Calculated properties

crystal; symmetry; functional; net magnetic moment [μB/atom]
Al2CrBO6; P1; r2SCAN+U; 0.00